PBEsol on HSE06 geometries run on m-hafnium dioxide, substitutional Nb on the Hf site neighboring substitutional F on the O site, charge -1, spin 1/2, on the O site with 3 Hf at a mean 2.08 Å, about C1 symmetry, nucleus: Hf with 7 O at 2.05 to 2.26 Å, 5.69 Å from the atom with the most spin (remark: hardly checked against measurements for such a metal; this charge is never the stable one; the isotropic part lacks core polarization) finished: isotropic ¹⁷⁷Hf hyperfine coupling a = -2.82 MHz, axial ¹⁷⁷Hf hyperfine coupling b (A∥ = a + 2b) = 0.11 MHz
LAK on r2SCAN geometries run on amorphous oxide with a metal composition of In:Ga:Zn = 5:1:3, O atom (bonded to 1 In and 3 Zn at 1.90 to 2.64 Å), defect-free quenched configuration #6 (remark: such values missed their lab check; a learned potential made the glass) finished: quadrupole coupling C_Q of ¹⁷O = 5.12 MHz
DFT (PBEsol) run on clean GaN(10-10) slab, band of the symmetric C-H stretch of CH3 bonded to Si (the higher in wavenumber of 2 such; 2 modes per cell) at the reacting site after the step SiMe3(NMe2) → SiMe3* + NMe2*, lateral cell size 1.0 nm² (remark: not checked against measurements; the product may have lower forms) finished: infrared intensity (per cell, field normal to the surface) = 16 km/mol
r2SCAN meta-GGA run on oxygen vacancy with an added hydrogen atom near the interface of monoclinic HfO2(001) deposited on amorphous SiO2, 0.2 Å from interface 1, on the monoclinic HfO2 side (remark: one site in one model; the defect moves or rebonds away from this site; the passivant doesn't stay bonded at the defect; includes a wider rearrangement of the stack; its depth differs with its charge; not checked against measurements) finished: passivation reaction energy (negative if exothermic) exchanging atoms with H2 molecules (Fermi level at mid-gap of monoclinic HfO2) = -0.45 eV
RPBE on r2SCAN+rVV10 geometries run on one In atom on free-standing pristine graphene, at 4% biaxial tension (remark: not checked against measurements) finished: barrier to pass through the sheet from where it lands = 10.66 eV
optB88-vdW//rev-vdW-DF2 run on Cl(ads) on tetragonal WSi2(112) with Si termination and 12.9 O(ads) per nm² already present, simulation cell of 1.24 nm² in the surface plane (remark: the same calculation in rev-vdW-DF2 missed its lab check on clean surfaces; the surface itself rearranges; may include a further rebuilding of the surface) finished: adsorption energy (negative if bound) = -3.75 eV, change in adsorption energy from the clean surface (positive if weaker) = 0.05 eV
ωB97M-V/SMD//B3LYP-D4 run on aqueous-phase rupture of the Si–O linkage by the HF2⁻ ion in a silylated oxide or low-permittivity film modeled as the cluster Si(CH2Cl)(CH3)2-OSiH3, with 3 extra explicit water molecules and 1 M etchant, via an associative route (remark: this method missed its lab check; in ωB97M-V/SMD it lies below a neighboring minimum, so is no barrier from that side) finished: Gibbs energy of the second transition state relative to the separated reactants (Si-O breaks and H transfer, 25 °C) = 69.7 kJ/mol
r2SCAN + Landauer transport run on Mn substituting for Co at the Σ9 (221)[1-10] symmetric tilt grain boundary in fluorite CoSi2, 0.79 solute atoms per nm² (remark: this method missed its lab check on pure metals' clean boundaries; a lower, rearranged form isn't counted; what a magnetic solute adds depends strongly on the functional; the functionals differ on the solute's moment; may not be converged) finished: specific resistance of one spin channel alone (spin up) = 3.97 fΩ m², specific resistance of one spin channel alone (spin down) = 3.41 fΩ m²
LAK on r2SCAN geometries run on amorphous oxide with a metal composition of In:Ga:Zn = 1:4:1, Ga atom (bonded to 4 O at 1.83 to 1.87 Å) (the higher in coupling of 2 such), defect-free quenched configuration #8 (remark: such values missed their lab check; a learned potential made the glass) finished: quadrupole coupling C_Q of ⁷¹Ga = 16.7 MHz
r2SCAN+rVV10 run on CoCp2 adsorbed on bare Pt(111), molecular adsorption, coverage 0.94 nm⁻² (remark: partly dissociated, with a bond stretched by over 18%) finished: shortest bond from adsorbate Co to surface Pt = 2.41 Å, shortest bond from adsorbate C to surface Pt = 2.07 Å, largest change in Co-C bond length on adsorption = 1.467 Å, largest change in C-C bond length on adsorption = 0.091 Å, largest change in C-H bond length on adsorption = 0.019 Å
LAK on r2SCAN geometries run on amorphous oxide with a metal composition of In:Ga:Zn = 5:1:6, In atom (bonded to 5 O; to 6 O without the defect; 2.65 Å from the defect) at an O vacancy (charge 0; the missing O was bonded to 1 In, 1 Ga and 2 Zn; nearest metals Ga at 1.4 Å, Zn at 1.6 Å, Zn at 1.7 Å, In at 2.7 Å and Zn at 3.3 Å) (remark: such values missed their lab check, which had only other elements; a learned potential made the glass) finished: quadrupole coupling C_Q of ¹¹⁵In = 180 MHz
HISS run on missing oxygen atom in amorphous In-Si oxide with an In-to-Si atomic ratio of 5:1, n = 23 electron-trap sites, EF = E_CBM (remark: a learned potential made the glass; not checked against measurements) finished: share of sites whose stable charge is +2 = 70 %, share of sites whose stable charge is 0 = 30 %
r2SCAN meta-GGA run on m-zirconium oxide, O self-interstitial, μ_tot(q = +1) = 1 μB, μ_tot(q = 0) = 0 μB (remark: one charge is never the lowest (negative U); one vibration describes it poorly; from an extrapolated curve; such values missed their lab check) finished: Huang Rhys factor (charge +1, from the geometry of charge 0) = 33
rev-vdW-DF2//r2SCAN+rVV10 run on dimer-reconstructed Ge(100)-(2×1) surface, each dimer atom capped by one H, after uptake of 2.3 HF nm⁻², lateral cell area of 1.28 nm² (remark: a rebuilt layer, which a real surface needn't reach; r2SCAN+rVV10 missed its lab check on level shifts) finished: shift of the vacuum level from the unmodified surface (against the potential deep in the slab) = 0.45 eV
HSE06-D3(BJ)//r2SCAN+rVV10 run on fluorinated monoclinic ZrO2(-111), with 18.0 F per nm², reaction ZrBr2* + F* + HBr(g) → ZrBr3* + HF(g) at a top Zr atom (originally bonded to 6 F; already out on the surface, 6.4 Å from its lattice site), in a rebuilt form of the surface, 1.33 nm² cell (remark: not checked against measurements; the surface has many rebuilt forms, and lower ones may exist; the surface is metastable, as it has a lower form) finished: reaction energy of the ligand's uptake = 0.11 eV
HSE06 hybrid DFT run on interstitial O near the interface of Al2O3 on cation-terminated In0.5Ga0.5As(001), 0.7 Å into the In0.5Ga0.5As from interface 2, the lower cation-terminated (001) face of In0.5Ga0.5As against Al2O3, bonded to 1 As + 1 In at charge +2, bonded to 1 Al + 1 Ga + 1 In at charge -2 (remark: one site in one model; includes a wider rearrangement of the stack; the defect moves or rebonds away from this site; a charge may be bound only by the small cell; its depth differs with its charge; this method missed its lab check) finished: transition level above valence band of In0.5Ga0.5As (0/-2) = 0.50 eV, transition level below conduction band of In0.5Ga0.5As (0/-2) = 0.02 eV, transition level above valence band of amorphous Al2O3 (0/-2) = 2.43 eV, transition level below conduction band of amorphous Al2O3 (0/-2) = 3.01 eV
r2SCAN meta-GGA run on F on O's site in a stack of monoclinic HfO2(001) between Ti3AlC(001) electrodes, 5.4 Å from the electrode's outer plane at interface 1, in the monoclinic HfO2, at a site bonded to 3 Hf, 7.5×10¹³ per cm² (remark: one site in one model) finished: number of Bader electrons that the electrode gains from the defect = 0.55, Bader charge of the F atom = -0.81 e, length of the F atom's shortest bond, to Hf = 2.180 Å
r2SCAN on r2SCAN+rVV10 geometries run on (2×1)-reconstructed Si(100) surface with each dimer atom capped by one Br, surface Br atom (bonded to In of the adsorbate; 3.0 Å above the adsorbate-free surface's top heavy atom) beside reacted InMe3 (split into C2H6BrIn (with Br from the slab, with no bond to the surface) and CH3 (on Si)), surface concentration Γ = 0.85 nm⁻² (remark: other products may be lower) finished: Bader charge of Br (ground state) = -0.62 e, Bader charge of Br (with the core hole, counting its charge) = 0.10 e
r2SCAN ΔSCF run on amorphous oxide with a metal composition of In:Ga:Zn = 3:1:1, Zn atom (neighbours O at 2.01, 2.06, 2.13 and 2.21 Å; H at 1.64 Å; nearest metal Ga at 2.86 Å; 1.64 Å from the defect) at an O vacancy with one H 2.9 Å away (charge -1; as H on metal; the missing O was bonded to 2 In, 1 Ga and 1 Zn; the metals nearest to the vacant site are Ga at 1.4 Å, In at 2.0 Å, In at 2.2 Å, Zn at 2.4 Å and Ga at 3.2 Å) (remark: not checked against measurements; a learned potential made the glass; the structure isn't a minimum in HSE06; it may ionize in a larger cell; metals trap two of the electrons, and in HSE06 such forms are almost never as stable as charge +1; without the cell's charged background, about 0.2 eV higher per unit of positive charge) finished: core-level Zn 2p binding-energy shift (relative to its element's mean in the defect-free film) = 0.04 eV
LAK on r2SCAN geometries run on Ge (Fd-3m) with Se on 1.56% of the Ge sites (6.8×10²⁰ cm⁻³), periodic array of neutral dopants, at the undoped r2SCAN lattice, no spin-orbit coupling, conduction band edge taken at L (remark: not checked against measurements; its carriers are neither clearly free nor bound) finished: shift of the valence band edge on doping (aligned at the host's cores) = -0.101 eV, spectral weight kept by the valence band edge = 96 %, share of the valence band edge on Se = 1.8 %, shift of the conduction band edge on doping (aligned at the host's cores) = -0.123 eV, spectral weight kept by the conduction band edge = 93 %, share of the conduction band edge on Se = 2.0 %
r2SCAN meta-GGA run on amorphous indium-zinc oxide (1:3 In:Zn), H atom (neighbours Zn at 1.64 Å (which has 3 O), Zn at 1.68 Å (3 O); nearest O at 2.48 and 2.58 Å) at interstitial H (charge -1; as H on metal; nearest metals Zn at 1.6 Å, Zn at 1.7 Å, Zn at 2.7 Å, In at 2.9 Å and Zn at 3.2 Å) (remark: such values missed their lab check, which had only other elements; a learned potential made the glass; usually not the lowest form at this charge; includes a lasting rearrangement of the glass) finished: quadrupole coupling C_Q of ²H = 0.053 MHz, field-gradient asymmetry η = 0.68
r2SCAN+rVV10 run on α-cristobalite SiO2(101) slab with single (Q3) silanols at a coverage of 4.9 nm⁻², C atom (in C10H10O3Sc; bonded to H and 2 C; C-C 1.35 to 1.47 Å) of the adsorbed product of the step O-Sc(C5H5)2* + O3 → O-Sc(C5H5)(C5H5O3)* (earlier: ScCp3 binds at O-H and loses Cp as CpH), surface concentration Γ = 0.61 nm⁻² (remark: the product may have lower forms) finished: bond length C-H = 1.08 Å, height above the adsorbate-free surface's top heavy atom = 3.2 Å
RPBE on rescaled r2SCAN geometries run on NbAs (I41md), free-standing 1.13 nm thick (112) film, 10 atomic layers, unlike faces with the top one Nb-terminated, with 3.2 H atoms/nm² adsorbed in an ordered layer on the top face, 300 K, current along [11-1] (remark: not checked against measurements; functionals differ widely on its moments; a lower magnetic state may have been missed) finished: ballistic conductance per width = 2.85 G₀/nm, ballistic conductance per cross-sectional area = 0.194 ×10¹⁵ S/m², ratio to the bulk's ballistic conductance per area = 6.07, ratio to the bulk's conductivity (at the same constant relaxation time) = 3.18, share of the ballistic conductance in the majority spin channel = 58 %, ratio to the clean film's ballistic conductance (along the same crystal direction) = 0.859
r2SCAN with semicore states run on amorphous indium-gallium oxide (1:1 In:Ga), O atom (bonded to 1 In and 2 Ga at 1.79 to 2.09 Å), defect-free quenched configuration #7 (remark: such values missed their lab check; a learned potential made the glass) finished: quadrupole coupling C_Q of ¹⁷O = 4.86 MHz
RPBE on r2SCAN geometries run on added Sb atom in a-TiN, relaxation started from the biggest holes in the network, averaged over sites (remark: not checked against measurements; a learned potential made the glass; the glass settled further at some sites; an estimate, as the glass settled further at some sites) finished: solution energy (against bulk Sb) = 2.48 eV
HSE06 ΔSCF on r2SCAN geometries run on amorphous oxide with a metal composition of In:Ga:Zn = 4:1:1, In atom (with a share of the trapped electrons; neighbours O at 2.17, 2.20, 2.23 and 2.37 Å; nearest metal In at 2.81 Å; 2.63 Å from the defect) at interstitial H (charge -1; as a hydroxyl; nearest metals In at 2.6 Å, In at 2.6 Å, In at 2.7 Å, Ga at 3.1 Å and In at 3.1 Å) (remark: not checked against measurements; a learned potential made the glass; metals trap two of the electrons, and in HSE06 such forms are almost never as stable as charge +1; includes a lasting rearrangement of the glass; without the cell's charged background, about 0.2 eV higher per unit of positive charge) finished: core-level In 3d binding-energy shift (relative to its element's mean in the defect-free film) = 0.43 eV
DFT (PBEsol) run on cubic W (tungsten) (Im-3m, No. 229), Fe replacing W at a ⟨100⟩ dislocation of edge character, Burgers vector b = ⟨100⟩, ξ = ⟨011⟩, glide on (011), linear defect density of 1 per 8.9 Å (remark: the same calculation in r2SCAN missed its lab check) finished: binding energy to the dislocation (positive if they attract) = 2.12 eV
RPBE run on a Si dangling bond (backed by three O) near the interface of SiO2 on Si0.5Ge0.5(001) strained to Si, 3.6 Å into the amorphous SiO2 from interface 2, total charge 0, reaction: Si-F + H2O → Si-OH + HF (remark: one path at one site in one model; not checked against measurements) finished: forward barrier = 1.23 eV
PBEsol ΔSCF on r2SCAN geometries run on zinc-blende gallium(III) arsenide, substitutional Re on the Ga site, charge 0, atom: Ga with 4 As at 2.45 to 2.48 Å, 4.0 Å from the defect (remark: such values missed their lab check, which had only other elements; one k-point can split like atoms by about 0.3 eV) finished: core-level Ga 2p binding-energy shift (relative to the perfect crystal) = -0.13 eV
PBEsol ΔSCF on r2SCAN+rVV10 geometries run on β-Si3N4(0001) with 6.0 NH2 and 6.0 NH per nm², surface N atom (bonded to Si, and to Ta of the adsorbate; accepting an H bond from N; level with the adsorbate-free surface's top heavy atom) beside the adsorbed product of the step N-H* + TaCl5 → N-TaCl4* + HCl, coverage 0.67 per nm² (remark: its lab check passed, but had no case like this; the product may have lower forms) finished: core-level N 1s binding energy (from the vacuum level of the adsorbate-free surface, calibrated to one measured line) = 400.59 eV, core-level N 1s binding-energy shift (relative to the substrate's own line) = 0.04 eV
transition-state theory with Eckart tunneling on ωB97M-V//ωB97X-D3(BJ) run on the gas-phase ligand exchange Cu(dmap)2 + AlCl3 → Cu(dmap)Cl + Al(dmap)Cl2, dmap: 1-dimethylamino-2-propoxide (remark: not checked against measurements; in ωB97M-V at 300 °C it's limited by collisions, so only an upper bound; overstated, as the saddle lies below the reactants; the pair may be trapped as a complex) finished: log10 of the rate constant in cm³ molecule⁻¹ s⁻¹ (100 °C, high-pressure limit) = -9.6, log10 of the rate constant in cm³ molecule⁻¹ s⁻¹ (200 °C, high-pressure limit) = -9.6, log10 of the rate constant in cm³ molecule⁻¹ s⁻¹ (300 °C, high-pressure limit) = -9.5, log10 of the rate constant in cm³ molecule⁻¹ s⁻¹ (400 °C, high-pressure limit) = -9.5
transition-state theory on RPBE//r2SCAN+rVV10 run on bare Ta(110), reaction C5H5* + H* → CpH (ligand's removal by adsorbed hydrogen; following CpH → C5H5* + H*), 1.23 nm² cell (remark: not checked against measurements; the products lie above the transition state) finished: log10 of the rate constant of crossing the barrier in s⁻¹ (100 °C) = -0.8, log10 of the rate constant of crossing the barrier in s⁻¹ (200 °C) = 2.2, log10 of the rate constant of crossing the barrier in s⁻¹ (300 °C) = 4.1, log10 of the rate constant of crossing the barrier in s⁻¹ (400 °C) = 5.5